Calculated properties

Within HSE, Ir$_{\mathrm{Si}}$ in 4H-SiC (P6$_3$mc) (4H polytype, charge -2, spin 3/2, on the hexagonal site of Si, about C3v symmetry, nucleus: Si with 4 C at 1.83 to 1.90 Å, 3.07 Å from the atom with the most spin, mean of 6 alike) (remark: the isotropic part lacks core polarization) is found to have an eigenvalue of A(²⁹Si) closest to zero of -4.75 MHz, a ²⁹Si principal hyperfine coupling constant (intermediate in magnitude) of -5.12 MHz and a ²⁹Si principal hyperfine coupling constant of largest magnitude of -5.57 MHz.